Calculated properties

transition-state theory on r²SCAN+rVV10 gives an isolated Co adatom on Cu(110) under 3% biaxial tensile strain (remark: not checked against measurements; the adatom is metastable, as it's lower once it enters or rearranges the surface; the prefactor is assumed, and may be tenfold off) a per-path rate constant for adatom exchange with a surface atom at 25 °C of 1.5e+06 s⁻¹, a per-path rate constant for adatom exchange with a surface atom at 100 °C of 2.6e+07 s⁻¹, a per-path rate constant for adatom exchange with a surface atom at 250 °C of 6.8e+08 s⁻¹ and a per-path rate constant for adatom exchange with a surface atom at 400 °C of 4.2e+09 s⁻¹.

r²SCAN+rVV10 on rev-vdW-DF2 geometries predicts that an ordered monolayer of the amine C12H27N (R-NH2 → RNH2*, R = dodecyl) on bare Ir(111) (5.24 molecules per nm², 1 per cell) (remark: not checked against measurements) has a work function of the unfunctionalized surface of 5.64 eV.

r2SCAN gives Al in place of Si at the coincident-lattice interface between the Si-terminated (111) face of NiSi2 and the N-terminated (111) face of TiN (substituting for Si 1.3 Å from the interface plane, one solute atom per 0.88 nm², matched at 7:12 surface cells, rotated by 10.9°, TiN strained by -2.8% and -2.8%) (remark: not checked against measurements; an idealized interface, with no sites tried inside the TiN) an E_seg relative to a substitutional site in bulk NiSi2 (negative if bound) of 0.28 eV.

r2SCAN predicts that an In atom (with a share of the trapped electrons; neighbours O at 2.07, 2.11, 2.26 and 2.28 Å; nearest metal In at 3.14 Å; 1.95 Å from the defect) at an O vacancy (charge 0; the missing O was bonded to 4 In; nearest metals In at 2.0 Å, In at 2.2 Å, In at 2.5 Å, In at 2.5 Å and In at 3.4 Å) in amorphous In2O3 (remark: not checked against measurements; a learned potential made the glass; it may ionize in a larger cell; with the core hole its sign may differ) has an initial-state contribution to the In 1s binding energy shift from the average over In atoms in the defect-free film of 0.18 eV and a defect-induced initial-state shift in the In 1s binding energy of the same atom of 0.30 eV.

PBEsol predicts that perovskite SrTiO3 with 1 Ba for Sr and 1 Zr for Ti in 8 formula units (one quasi-random cell, stress-free, space group R3, pseudocubic axes a ≤ b ≤ c) (remark: not checked against measurements; omits the quantum motion that keeps real SrTiO3 non-polar; includes local shifts around the defects) has an average polar displacement of Ti along a of 0.079 Å, an average polar displacement of Ti along b of 0.079 Å and a mean Ti polar displacement along the c axis of 0.079 Å.

transition-state theory on rev-vdW-DF2//r²SCAN+rVV10 predicts that the reaction Cl* + H* → HCl(g) (recombinative desorption) at two top atoms that face each other across a trough (Si-Cl and Si-H) on otherwise hydrogen-covered silicon (110) surface (1.25 nm² cell) (remark: r2SCAN+rVV10 missed its lab check on barriers; the products lie above the transition state) has a log₁₀ of the first-order rate constant for barrier crossing at 400 °C, in s⁻¹ of -6.0, a log₁₀ of the first-order rate constant for barrier crossing at 600 °C, in s⁻¹ of -1.4, a log₁₀ of the first-order rate constant for barrier crossing at 800 °C, in s⁻¹ of 1.5 and a log₁₀ of the first-order rate constant for barrier crossing at 1000 °C, in s⁻¹ of 3.5.

optB88-vdW//rev-vdW-DF2 predicts that an adlayer of N(CH3)2 on Al-terminated NiAl(100) (1.0 nm² cell) (remark: not checked against measurements) has an adsorbate formation energy, averaged over all adsorbates at 1.0/nm², with respect to CH4(g), NH3(g) and H2(g) of 0.29 eV, an adsorbate formation energy, averaged over all adsorbates at 2.0/nm², with respect to CH4(g), NH3(g) and H2(g) of 0.28 eV, an adsorbate formation energy, averaged over all adsorbates at 3.0/nm², with respect to CH4(g), NH3(g) and H2(g) of 0.34 eV, an adsorbate formation energy, averaged over all adsorbates at 4.0/nm², with respect to CH4(g), NH3(g) and H2(g) of 0.40 eV, an adsorbate formation energy, averaged over all adsorbates at 5.0/nm², with respect to CH4(g), NH3(g) and H2(g) of 0.53 eV and an adsorbate formation energy, averaged over all adsorbates at 6.0/nm², with respect to CH4(g), NH3(g) and H2(g) of 1.03 eV.

r2SCAN gives a Zn atom (bonded to 4 O and 1 H; to 4 O without the defect; 1.73 Å from the defect) at interstitial H (charge -1; as H on metal; nearest metals Zn at 1.6 Å, Zn at 1.7 Å, Zn at 2.0 Å, Zn at 2.7 Å and Zn at 3.4 Å) in amorphous ternary oxide containing gallium and zinc in a mole ratio of 1 to 2 (remark: not checked against measurements; a learned potential made the glass; usually not the lowest form at this charge; without the cell's charged background, about 0.2 eV higher per unit of positive charge; with the core hole its sign may differ) an initial-state contribution to the Zn 1s binding energy shift from the average over Zn atoms in the defect-free film of 0.03 eV and a defect-induced initial-state shift in the Zn 1s binding energy of the same atom of -0.21 eV.

ωB97M-V/SMD//B3LYP-D4 predicts that the third intermediate in the aqueous cleavage of the Si-N bond of SiF3-NHSi(NH2)3 (a cluster model of silicon nitride) by HF (3 further explicit waters, etchant at 1 mol/L, associative path; at this point: adduct) has a bond order (Wiberg) of the Si–N linkage to the departing fragment of 0.37, an IAO partial charge of the central Si of 1.97 e, a leaving N atom charge (IAO) of -0.96 e and a Wiberg bond index (WBI) for the new Si-O bond of 0.55.

r2SCAN gives an O atom (neighbours Ga at 1.82 Å (which has 4 O), Ga at 1.83 Å (4 O), Ga at 2.18 Å (5 O); 2.43 Å from the defect) at an O vacancy (charge +2; the missing O was bonded to 3 Ga; nearest metals Ga at 1.9 Å, Ga at 2.1 Å, Ga at 2.4 Å, Ga at 3.5 Å and Ga at 3.5 Å) in amorphous Ga2O3 (remark: not checked against measurements; a learned potential made the glass; without the cell's charged background, about 0.2 eV higher per unit of positive charge; with the core hole its sign may differ) an initial-state contribution to the O 1s binding energy shift from the average over O atoms in the defect-free film of 0.08 eV and a defect-induced initial-state shift in the O 1s binding energy of the same atom of 0.85 eV.

PBE0-D3(BJ)/SMD//B3LYP-D4 gives the aqueous cleavage of the Si-O bond of Si(OH)3-OAl(OH)3⁻ (a cluster model of a silicate of Al) by HF with H3O⁺ (3 further explicit waters, etchant at 1 mol/L, its parts already together, associative path) (remark: this method missed its lab check; includes the metal's uptake of water; the metal may hold too few waters; forms with a further bridge, which can be much lower, were left out) a free energy of the adduct INT4 relative to the isolated reactants at 25 °C of -14.3 kJ mol⁻¹ and a Gibbs free energy of the product complex relative to the separated reactants at 25 °C of -41.3 kJ mol⁻¹.

r2SCAN gives a N atom occupying a Se lattice site neighboring an Al atom occupying a Zn lattice site in zincblende zinc selenide (space group #216) (charge 0, C3v symmetry) a length of the Al–N bond at the defect center in a supercell of 64 lattice sites with single-k-point sampling of 1.857 Å and a total spin moment m_spin of 0 μ_B.

transition-state theory on r²SCAN+rVV10 predicts that a single W adatom on Ta(110) with Ga in a quarter of its top layer (remark: not checked against measurements; the added element's arrangement is assumed; the prefactor is assumed, and may be tenfold off) has a per-path rate constant for adatom exchange with a surface atom at 25 °C of 5.1e-07 s⁻¹, a per-path rate constant for adatom exchange with a surface atom at 100 °C of 0.0031 s⁻¹, a per-path rate constant for adatom exchange with a surface atom at 250 °C of 64 s⁻¹ and a per-path rate constant for adatom exchange with a surface atom at 400 °C of 16000 s⁻¹.

r2SCAN predicts that bulk GaP (F-43m) in which S substitutes for 6.25% of the P (N_S = 1.5×10²¹ cm⁻³) (periodic array of neutral dopants, at the undoped r2SCAN lattice, no spin-orbit coupling) (remark: not checked against measurements) has a free electrons per dopant of 1.

r²SCAN+rVV10 predicts that the reaction O-Zr(NMe2)3* + H2 → O-ZrH(NMe2)2* + HNMe2 (co-reactant's ligand exchange; following O-H* + Zr(NMe2)4 → O-Zr(NMe2)3* + HNMe2; the grafted Zr is bonded to one O and one OH of the surface) on α-cristobalite SiO2(101) with 4.9 single silanols per nm² (1.63 nm² cell) (remark: the starting surface has a lower form; charges from the smooth valence density) has a Bader charge on the reacting Zr atom in the transition state of 2.42 e and a Bader charge on the reacting N atom in the transition state of -1.22 e.

r²SCAN+rVV10 predicts that a short-circuited Ir(111)/Hf0.5Zr0.5O2(111)/Ir(111) capacitor with the film in the ferroelectric Pca2_1 phase (6 cation planes thick, ordered alloy, fcc Ir strained to fit the film, abrupt single-domain model, polarization counted from cubic fluorite, with 1/2 O removed and 1/2 F added for each outermost cation at its top interface, polarized away from the top interface, at the interface that the polarization points toward) (remark: not checked against measurements) has a Hf(film)–Ir(electrode) contacts per unit interface area of 13.3 per nm², a minimum Hf(film)–Ir(electrode) interatomic distance d_min of 2.94 Å and an average Hf–Ir contact length (Hf in the film, Ir in the electrode) of 3.26 Å.

r2SCAN predicts that a Cu atom occupying an Al lattice site in rhombohedral lanthanum aluminate (charge +2, atom: Cu with 6 O at 1.90 Å, part of the defect) (remark: the ground state's spin is unsure) has a Cu Bader charge q (ground state) of 1.45 e.

r2SCAN gives interstitial H in amorphous In-Sn-Zn oxide (In:Sn:Zn = 4:1:1) (charge +1, as a hydroxyl whose O is bonded to In at 2.10 Å, In at 2.20 Å, with the next O 1.66 Å from H) (remark: a learned potential made the glass; this method's wavenumbers just missed their lab check) a calculated harmonic O-H stretch frequency of 3146 cm^-1, an O-H bond length of 0.991 Å and a net atomic charge of H from Bader analysis of 0.60 e.

RPBE//rev-vdW-DF2 predicts that the reaction CH3NCH2* → CH3NCH* + H* on Sc/Si-terminated ScSi(010) (axes c < a < b) (remark: not checked against measurements) has a reaction energy with each species adsorbed separately of 0.30 eV.

HSE06 ΔSCF on r²SCAN geometries gives an In atom occupying a Hf lattice site neighboring an In atom occupying a Hf lattice site in m-hafnium oxide (charge 0, atom: In with 6 O at 2.08 to 2.31 Å, part of the defect) (remark: such values missed their lab check, which had only other elements) a ΔEB(In 3d) relative to In_Hf (q = -1) of 0.49 eV.

r²SCAN+rVV10 gives InMe3 adsorbed on bare monoclinic WO3(001) (coverage 0.92 per nm², reacted: split into InC2H6 (on O) and CH3 (on O), 1 In-C bond opened) (remark: not checked against measurements; electrons probably enter the slab's conduction band, so it's sensitive to the cell and method; other products may be lower) a reactive adsorption energy from the gas (negative if exothermic) of -2.29 eV.

PBEsol predicts that zinc blende GaN with Ca on 18.8% of the cation sites and compensating vacancies on 6.25% of the N sites (stress-free, one quasi-random Ga39Ca9N45 cell) (remark: not checked against measurements) has an energy relative to the wurtzite phase of 74.2 meV per formula unit.

PW6B95-D3(BJ)//ωB97X-D3(BJ) gives gas-phase ligand exchange between SiBr4 and SiH(CH3)3 to form SiHBr3 and SiBr(CH3)3 (remark: not checked against measurements) an activation enthalpy at 298 K relative to the separated reactants on the singlet surface of 146.1 kJ mol⁻¹.

optB88-vdW//rev-vdW-DF2 predicts that TiCpCl3 adsorbed on Al-terminated Al3Ti(110) precovered with 5.0 C2H5 per nm² (1.4 nm² cell) (remark: the same calculation in rev-vdW-DF2 missed its lab check on clean surfaces; it binds differently on the clean surface) has a change in adsorbate binding energy from the clean surface (positive = weakened, negative = strengthened) of 0.42 eV.